DFT results

Compound & Symmetry & Theory & Remark & Volume [Å³/atom] \\
\hline
ordered Mo₁.₅W₀.₅Sb₃ & Cm & r2SCAN meta-GGA & - & 21.3 \\
AlSc2GaN4 & P2/m & PET-OMat-S (machine-learned potential) & - & 10.3 \\
Ca₅N₂S₂ & C2/m & HSE06 hybrid DFT & - & 20.7 \\
Y₆AlTe₂ & P6̄2m & PET-OMat-S (machine-learned potential) & - & 28.1 \\
Ca₂SrFeO₆ & I4/m & r2SCAN meta-GGA & doubtful & 13.0 \\
K₂Pd₂CoS₄ & Fmmm & r2SCAN meta-GGA & - & 22.9 \\
Sr2Pt2Al3 & C2/m & PET-OMat-S (machine-learned potential) & - & 22.4 \\
Ba₂C₂Cl & C2/c & GGA-PBEsol & - & 25.3 \\
Ba3CrN3 & P63/m & r2SCAN meta-GGA & - & 23.4 \\
Au₅Zn₂ & C2/c & r2SCAN meta-GGA & - & 16.6 \\
Zn₄Hg₄SeSTe₆ & Cm & PET-OMAD-S (machine-learned potential) & - & 29.3 \\
BaSrUCoO₆ & F4̄3m & GAM & - & 14.8 \\
ordered Mg₀.₂₅Cd₀.₇₅O & Cmmm & SOGGA & - & 12.1 \\
ScMnPb & P4/nmm & GGA-PBEsol & - & 19.7 \\
ordered Ga₀.₂Al₀.₈Sb & I4̄m2 & r2SCAN meta-GGA & - & 29.4 \\
Sr₅Ca & P6̄2m & GGA-PBEsol & - & 50.2 \\
Ra₄TeSH₄ & Cmmm & MS2 & - & 26.8 \\
Al8N4As3P & Cm & SevenNet-l3i5 (machine-learned potential) & - & 15.3 \\
In₄AgAu₇Bi₂Sb₂ & Cm & PET-OMAD-S (machine-learned potential) & - & 21.7 \\
WPt₃Cu₂ & P4/mmm & revTPSS & - & 13.9 \\
SnCoGe & F4̄3m & r²SCAN+rVV10 & - & 16.8 \\
Ca2MgRh2 & C2/m & GGA-PBEsol & - & 20.8 \\
Hf₃ZrNi₄Ga₂BiSb & C2 & r2SCAN meta-GGA & - & 18.0 \\
Al₁₂Si & Im3̄ & PET-OMat-S (machine-learned potential) & - & 16.9 \\
BiSbGe₂O₇ & C2 & HSE06 hybrid DFT & - & 14.5 \\
CaY2Au3 & P4/mmm & PET-OMat-S (machine-learned potential) & - & 23.9 \\
NbMo₂ & Fd3̄m & GGA-PBEsol & - & 16.7 \\
CsRu2As2 & I4/mmm & GGA-PBEsol & - & 23.3 \\
Co₄Ga & I4/m & optPBE-vdW & - & 11.4 \\
RhAl₃ & P6₃/mmc & PET-MAD-S 1.6 (machine-learned potential) & - & 15.2 \\
CoPt₄ & I4/m & MEAM (force field) & - & 14.5 \\
ordered Mg₀.₅Hg₀.₅Te & Pmn2₁ & GGA-PBEsol & - & 34.0 \\